Compound	Space group	Case	Theory	Result
In₄AlN₅	Cm	-	PET-OMat-S+D3(BJ) (machine-learned potential)	modulus of rigidity (Hill average) 62.80 GPa; modulus of elasticity (Hill average) 163.5 GPa; ν (Hill average) 0.301; empirically estimated Vickers hardness 9.483 GPa; longitudinal sound velocity vl (polycrystalline) 5.893 km s⁻¹; polycrystalline shear wave velocity 3.142 km s⁻¹
Au₆Zn	R3̄	at 5 GPa	DFT (r2SCAN)	calculated band gap 0.0 eV
TiTaNiAl5	P2	-	DFT (r2SCAN)	formation energy -0.3 eV atom⁻¹
PtAlO₄	Cmmm	-	OFR2	density of states N(E) averaged over approximately EF ± 0.4 eV 0.399 states/eV per atom
BiMoN₃	Ama2	-	hybrid DFT (HSE06)	average volume per atom 15 Å³ per atom
Mo₃Co₃Ru₂	Pmm2	-	DFT-PBEsol	magnetic moment 0.3 Bohr magnetons per atom
IrAgPtNiAl₄	Pmmm	-	hybrid DFT (HSE06)	formation energy -0.7 eV atom⁻¹
PtNi₂Ge₄	R3̄m	-1.2% biaxial strain parallel to (0001)	hybrid DFT (HSE06)	density of states N(E) averaged over approximately EF ± 0.2 eV 0.254 states/eV per atom; strain energy per atom 4.073 meV per atom; half-trace of the in-plane stress tensor (compression negative) -3.639 GPa